Simulation summary

Task: estimate the optB88-vdW result for Ta2Nb3W in #8 (remark: doubtful: it includes the strain energy of another functional's geometry).
Answer: E_mix (ref. Ta5W and Nb5W, both C2/m) 4.383 meV atom⁻¹